With r2SCAN+rVV10, we obtain for a shorted capacitor of polar (Pca21) Hf0.5Zr0.5O2 (111) between Ir(111) electrodes (6 cation planes thick, ordered alloy, fcc Ir strained to fit the film, abrupt single-domain model, polarization counted from cubic fluorite, polarized from bottom to top, with one O vacancy just above cation plane 4 from the bottom (by its place in the cubic fluorite), on a site that is fourfold in the bulk, one per 45 Å², neutral cell) (remark: not checked against measurements) an energy of vacancy formation (uncorrected, O2 reservoir at 0 K) of 6.43 eV, an electrons transferred from defect to bottom-electrode atoms (Bader) of 0.09 and a net electrons gained by the top electrode's host atoms from the defect (QTAIM) of 0.15.

Calculations on a ferroelectric o-phase (Pca21) HfO2 (111) layer between two grounded Ru (0001) contacts (6 cation planes thick, hcp Ru strained to fit the film, abrupt single-domain model, polarization counted from cubic fluorite, polarized from bottom to top, with one O vacancy just above cation plane 4 from the bottom (by its place in the cubic fluorite), on a site that is fourfold in the bulk, one per 45 Å², neutral cell) with r2SCAN+rVV10 (remark: not checked against measurements) yield an energy of vacancy formation (uncorrected, O2 reservoir at 0 K) of 6.75 eV, an electrons transferred from defect to bottom-electrode atoms (Bader) of 0.01 and a net electrons gained by the top electrode's host atoms from the defect (QTAIM) of 0.04.